First-principles data

DFT (PBEsol) run on PbCd3Se4 (space group Pmmm) finished: formation energy = -0.48 eV atom⁻¹